First-principles data

According to LDA, GeSi7 (P-43m) (remark: doubtful: it includes the strain energy of another functional's geometry) has a total energy with respect to the P1 structure of 0.33 meV atom⁻¹. At the PBEsol level, ZrPtSi4 (Amm2) shows a formation energy of -0.37 eV/atom. At the HSE06@PBE level, SnGe4Si7 (Cm) shows a calculated Eg^dir of 0.989 eV. According to r2SCAN+D3(BJ), In3GaSe4 (P3m1) (+1% biaxial strain in the (10-10) plane) has a calculated Eg^dir of 0.689 eV.